DFT results

| formula | case | method | remark | result |
|---|---|---|---|---|
| a-InGaZnO$_4$ model prepared by cooling at 3 K/ps | O atom (bonded to 2 In and 2 Ga; 2.73 Å from the defect) at an O vacancy holding one H (charge -1; as H on metal; the missing O was bonded to 3 Ga; nearest metals Ga at 1.7 Å, Ga at 2.0 Å, Ga at 2.2 Å, Ga at 3.0 Å and Zn at 3.3 Å) | r2SCAN | such values missed their lab check; a learned potential made the glass; metals trap two of the electrons, and in HSE06 such forms are almost never as stable as charge +1 | C_Q(¹⁷O) 4.37 MHz; quadrupole asymmetry parameter η 0.29 |
| amorphous In-Ga-Zn oxide (In:Ga:Zn = 3:1:1) | O atom (bonded to 3 In; 1.91 Å from the defect) at interstitial H (charge +1; as a hydroxyl; nearest metals Ga at 2.4 Å, In at 2.6 Å, Ga at 2.6 Å, In at 2.9 Å and In at 2.9 Å) | r2SCAN | not checked against measurements; a learned potential made the glass; without the cell's charged background, about 0.2 eV higher per unit of positive charge; with the core hole its sign may differ | O 1s binding energy shift in the initial-state approximation, relative to the O mean in the pristine film -0.74 eV; initial-state chemical shift of the O 1s XPS binding energy from the same atom's defect-free value 0.19 eV |
| ZnSe (F-43m) with Br replacing 3.12% of the Se atoms (6.9×10²⁰ cm⁻³) | non-SOC calculation, ordered array of neutral impurities, host at its undoped r2SCAN lattice constants | HSE06 on r²SCAN geometries | not checked against measurements | number of conduction electrons per impurity atom 1; calculated band gap of the pristine host 2.381 eV |
| GaN(10-10)-supported Re_6 cluster (bare support) | lowest-energy structure found, unreacted with the surface | r²SCAN+rVV10 | this method missed its lab check; a larger cell may hold a lower, longer shape; rests on an intact structure that is metastable against reacting with the surface; the flat form isn't level | per-atom dissociation energy of the supported cluster into isolated adatoms 2.28 eV; energy required to detach a single atom from the cluster onto the bare surface as an isolated adatom 3.65 eV; E$_{form}$ per atom (vs. bulk metal) 2.42 eV; energy released per atom on forming the adsorbed cluster from free gas-phase atoms (positive if exothermic) 5.54 eV; fragmentation energy into adsorbed clusters of 4 and 2 atoms 4.00 eV; fragmentation energy into adsorbed clusters of 3 and 3 atoms 4.71 eV |